Computed values

gas-phase reaction Te(NMe2) → Te + NMe2; PBE0-D3(BJ); Te-L bond length in the reactant (L = leaving ligand, bound through N): 1.976 angstrom; total Mayer-Wiberg bond order to the leaving ligand: 1.20; relaxed force constant (1/compliance constant) of the scissile bond: 360 N/m; sum of Bader atomic charges over the leaving ligand in the reactant: -0.30 e; De (frozen fragment geometries): 222 kJ/mol